Calculated properties

Compound  Space group  Method  Result
orthorhombic HfNb2As  Cmcm  r2SCAN  unscreened Drude plasma frequency ħω_p 3.67 eV; minimum principal-axis bare plasma energy ħω_p,min 3.53 eV; energy of the lowest plasmon mode 20.09 eV; solar absorptance of an opaque sample 46 %; visible light transmittance of a 10 nm film 21 %; hyperbolic window width 0.00 eV
SrCu5  F-43m  r2SCAN  unscreened Drude plasma frequency ħω_p 4.47 eV; energy of the lowest plasmon mode 9.34 eV; localized surface plasmon resonance quality factor −ε1/ε2 at 633 nm 0.44; solar absorptance of an opaque sample 34 %; visible light transmittance of a 10 nm film 31 %; average interband contribution to Im(ε) in the 800–2500 nm range 37
La3P2Te  Immm  r2SCAN+rVV10  unscreened Drude plasma frequency ħω_p 3.60 eV; minimum principal-axis bare plasma energy ħω_p,min 3.50 eV; energy of the lowest plasmon mode 1.18 eV; width of the transparent region above the plasmon frequency 0.58 eV; solar absorptance of an opaque sample 65 %; visible light transmittance of a 10 nm film 52 %
hexagonal YMgIn  P-62m  r2SCAN  unscreened Drude plasma frequency ħω_p 1.69 eV; minimum principal-axis bare plasma energy ħω_p,min 1.31 eV; energy of the lowest plasmon mode 12.10 eV; localized surface plasmon resonance quality factor −ε1/ε2 at 633 nm 0.17; solar absorptance of an opaque sample 41 %; visible light transmittance of a 10 nm film 19 %